First-principles data

rVV10 predicts that C₆H₈N₂O₂ (#14) ((001)-plane biaxial strain: -1.2%) has a calculated lowest direct bandgap of 2.178 eV.
r²SCAN0 gives Cs₄Rb₂SbP (#187) (at the lattice parameters of Cs₄K₂SbP) a calculated lowest direct bandgap of 1.630 eV.